Simulation summary

Task: estimate the LDA result for PbCdI4 in P3m1 (+1.2% biaxial strain in the (0001) plane).
Answer: calculated smallest direct gap 1.920 eV

Q: What does HSE06@PBE give for a two-dimensional (2D) nanosheet of WS2 (+2% uniaxial strain in its plane, at right angles to a shortest lattice vector)?
A: The calculated smallest direct gap is 2.356 eV.